Simulation summary

Compound & Space group & System & Functional & Remark & Result \\
\hline
cubic calcium fluoride & Fm-3m, No. 225 & V_Ca-mediated Sn_Ca diffusion, path: the lowest for long-range travel, charge 0 & DFT-HSE06 & a rival form or path lies close; not checked against measurements & migration volume (positive if pressure raises the barrier) 18.7 Å³; biaxial strain sensitivity of the activation energy for migration, (001) plane, tension positive, signed minimum over orientations -191 meV/%; strain derivative of the migration barrier for biaxial strain in the (001) plane (tensile positive), maximum over orientations -68 meV/%; min. dE_m/dε over orientations (uniaxial stress ∥ [110], tensile ε > 0) -99 meV/%; maximum strain derivative of the migration barrier over orientations, uniaxial stress along [110] (tensile strain positive) 63 meV/% \\
zinc-blende gallium antimonide & F-43m, No. 216 & Cu_i diffusion, path: the lowest for long-range travel, charge +1 & DFT-r2SCAN & a rival form or path lies close; not checked against measurements & migration volume (positive if pressure raises the barrier) -4.1 Å³; biaxial strain sensitivity of the activation energy for migration, (001) plane, tension positive, signed minimum over orientations 13 meV/%; strain derivative of the migration barrier for biaxial strain in the (001) plane (tensile positive), maximum over orientations 20 meV/%; min. dE_m/dε over orientations (uniaxial stress ∥ [110], tensile ε > 0) 6 meV/%; maximum strain derivative of the migration barrier over orientations, uniaxial stress along [110] (tensile strain positive) 11 meV/% \\
Au & Fm-3m & Sn migration by the vacancy mechanism, path: the lowest for long-range travel, on Au's site, paired with a vacancy of Au & DFT-PBEsol & a rival form or path lies close; this method missed its lab check & migration volume (positive if pressure raises the barrier) 2.8 Å³; biaxial strain sensitivity of the activation energy for migration, (111) plane, tension positive, signed minimum over orientations -27 meV/%; strain derivative of the migration barrier for biaxial strain in the (111) plane (tensile positive), maximum over orientations -1 meV/%; min. dE_m/dε over orientations (uniaxial stress ∥ [100], tensile ε > 0) -52 meV/%; maximum strain derivative of the migration barrier over orientations, uniaxial stress along [100] (tensile strain positive) 23 meV/% \\
orthorhombic disilicon dinitride oxide & Cmc21, No. 36 & Au_i diffusion, path: the lowest for long-range travel along one line, charge -1 & DFT-r2SCAN & a rival form or path lies close; not checked against measurements & migration volume (positive if pressure raises the barrier) 2.7 Å³; biaxial strain sensitivity of the activation energy for migration, (001) plane, tension positive -67 meV/%; strain sensitivity of the diffusion (migration) barrier, ∂E_m/∂ε, uniaxial stress along [100], tension positive -22 meV/% \\
cubic Sc2O3 & Ia-3 & Zr migration by the vacancy mechanism, path: the lowest for long-range travel, on Sc's site, paired with a vacancy of Sc, charge -2 & DFT-PBEsol & a rival form or path lies close; not checked against measurements & migration volume (positive if pressure raises the barrier) -4.8 Å³; biaxial strain sensitivity of the activation energy for migration, (001) plane, tension positive, signed minimum over orientations -83 meV/%; strain derivative of the migration barrier for biaxial strain in the (001) plane (tensile positive), maximum over orientations 180 meV/%; min. dE_m/dε over orientations (uniaxial stress ∥ [110], tensile ε > 0) -81 meV/%; maximum strain derivative of the migration barrier over orientations, uniaxial stress along [110] (tensile strain positive) 138 meV/% \\
body-centered cubic niobium & - & V_Nb-mediated Cr_Nb diffusion, path: the lowest for long-range travel & RPBE & an unconfirmed saddle; the same calculation in PBEsol missed its lab check & migration volume (positive if pressure raises the barrier) 4.3 Å³; biaxial strain sensitivity of the activation energy for migration, (110) plane, tension positive, signed minimum over orientations -78 meV/%; strain derivative of the migration barrier for biaxial strain in the (110) plane (tensile positive), maximum over orientations 33 meV/%; strain sensitivity of the diffusion (migration) barrier, ∂E_m/∂ε, uniaxial stress along [100], tension positive -13 meV/% \\
anatase titanium dioxide & - & V_O-mediated S_O diffusion, path: the lowest for long-range travel, charge +2 & DFT-HSE06 & a rival form or path lies close; not checked against measurements & migration volume (positive if pressure raises the barrier) 3.4 Å³; biaxial strain sensitivity of the activation energy for migration, (001) plane, tension positive 53 meV/%; min. dE_m/dε over orientations (uniaxial stress ∥ [100], tensile ε > 0) -32 meV/%; maximum strain derivative of the migration barrier over orientations, uniaxial stress along [100] (tensile strain positive) 74 meV/% \\
zinc-blende ZnS & F-43m, No. 216 & Si_i diffusion, path: the lowest for long-range travel, charge 0 & DFT-HSE06 & a rival form or path lies close; not checked against measurements & migration volume (positive if pressure raises the barrier) -2.4 Å³; biaxial strain sensitivity of the activation energy for migration, (001) plane, tension positive, signed minimum over orientations -1 meV/%; strain derivative of the migration barrier for biaxial strain in the (001) plane (tensile positive), maximum over orientations 30 meV/%; min. dE_m/dε over orientations (uniaxial stress ∥ [110], tensile ε > 0) -32 meV/%; maximum strain derivative of the migration barrier over orientations, uniaxial stress along [110] (tensile strain positive) 62 meV/% \\
zinc-blende InP & F-43m & N migration by the interstitial mechanism, path: the lowest for long-range travel, charge +1 & DFT-r2SCAN & a change of spin could lower the barrier; a rival form or path lies close; this method missed its lab check & migration volume (positive if pressure raises the barrier) -2.4 Å³; biaxial strain sensitivity of the activation energy for migration, (001) plane, tension positive, signed minimum over orientations -46 meV/%; strain derivative of the migration barrier for biaxial strain in the (001) plane (tensile positive), maximum over orientations 121 meV/%; min. dE_m/dε over orientations (uniaxial stress ∥ [110], tensile ε > 0) -23 meV/%; maximum strain derivative of the migration barrier over orientations, uniaxial stress along [110] (tensile strain positive) 73 meV/% \\
rock-salt tantalum carbide & - & V_Ta-mediated Zr_Ta diffusion, path: the lowest for long-range travel & DFT-r2SCAN & a rival form or path lies close; not checked against measurements & migration volume (positive if pressure raises the barrier) 8.2 Å³; biaxial strain sensitivity of the activation energy for migration, (001) plane, tension positive, signed minimum over orientations -471 meV/%; strain derivative of the migration barrier for biaxial strain in the (001) plane (tensile positive), maximum over orientations -190 meV/%; min. dE_m/dε over orientations (uniaxial stress ∥ [100], tensile ε > 0) -200 meV/%; maximum strain derivative of the migration barrier over orientations, uniaxial stress along [100] (tensile strain positive) 39 meV/% \\
rock-salt zirconium nitride & Fm-3m, No. 225 & V_Zr-mediated Sn_Zr diffusion, path: the lowest for long-range travel & DFT-r2SCAN & a rival form or path lies close; not checked against measurements & migration volume (positive if pressure raises the barrier) 11.3 Å³; biaxial strain sensitivity of the activation energy for migration, (001) plane, tension positive, signed minimum over orientations -327 meV/%; strain derivative of the migration barrier for biaxial strain in the (001) plane (tensile positive), maximum over orientations -275 meV/%; min. dE_m/dε over orientations (uniaxial stress ∥ [100], tensile ε > 0) -135 meV/%; maximum strain derivative of the migration barrier over orientations, uniaxial stress along [100] (tensile strain positive) -92 meV/% \\
cubic Y2O3 & Ia-3 & Hf migration by the vacancy mechanism, path: the lowest for long-range travel, on Y's site, paired with a vacancy of Y, charge -2 & DFT-PBEsol & a rival form or path lies close; not checked against measurements & migration volume (positive if pressure raises the barrier) 6.3 Å³; biaxial strain sensitivity of the activation energy for migration, (001) plane, tension positive, signed minimum over orientations -253 meV/%; strain derivative of the migration barrier for biaxial strain in the (001) plane (tensile positive), maximum over orientations 73 meV/%; min. dE_m/dε over orientations (uniaxial stress ∥ [110], tensile ε > 0) -148 meV/%; maximum strain derivative of the migration barrier over orientations, uniaxial stress along [110] (tensile strain positive) 51 meV/% \\
θ-alumina & C2/m, No. 12 & V_Al-mediated Fe_Al diffusion, path: the lowest for long-range travel along one line, charge -3 & DFT-HSE06 & a rival form or path lies close; not checked against measurements & migration volume (positive if pressure raises the barrier) -2.3 Å³ \\
rock-salt titanium nitride & - & vacancy-mediated vanadium diffusion on the titanium sublattice, path: the lowest for long-range travel & DFT-PBEsol & a rival form or path lies close; not checked against measurements & migration volume (positive if pressure raises the barrier) 6.4 Å³; biaxial strain sensitivity of the activation energy for migration, (001) plane, tension positive, signed minimum over orientations -301 meV/%; strain derivative of the migration barrier for biaxial strain in the (001) plane (tensile positive), maximum over orientations -139 meV/%; min. dE_m/dε over orientations (uniaxial stress ∥ [100], tensile ε > 0) -125 meV/%; maximum strain derivative of the migration barrier over orientations, uniaxial stress along [100] (tensile strain positive) 10 meV/% \\
monoclinic zirconia & P21/c, No. 14 & S_i diffusion, path: the lowest for long-range travel within one plane, charge +2 & DFT-PBEsol & a rival form or path lies close; not checked against measurements & migration volume (positive if pressure raises the barrier) 10.4 Å³; biaxial strain sensitivity of the activation energy for migration, (001) plane, tension positive -61 meV/%; strain sensitivity of the diffusion (migration) barrier, ∂E_m/∂ε, uniaxial stress along [100], tension positive 37 meV/% \\
hexagonal lanthanum oxide & P-3m1, No. 164 & V_La-mediated Sc_La diffusion, path: the lowest for long-range travel within one plane, charge -3 & DFT-r2SCAN & a rival form or path lies close; not checked against measurements & migration volume (positive if pressure raises the barrier) 6.2 Å³; biaxial strain sensitivity of the activation energy for migration, (001) plane, tension positive -102 meV/%; min. dE_m/dε over orientations (uniaxial stress ∥ [100], tensile ε > 0) -133 meV/%; maximum strain derivative of the migration barrier over orientations, uniaxial stress along [100] (tensile strain positive) 186 meV/% \\